Calculated properties

Calculations on intact adsorbed benzotriazole on α-cristobalite SiO2 (101) with silanol number α_OH = 4.9 nm⁻² (single silanols) (surface concentration Γ = 0.61 nm⁻²) with r²SCAN on r²SCAN+rVV10 geometries yield a ΔE_vac (adsorbate-covered minus adsorbate-free surface) of -0.35 eV.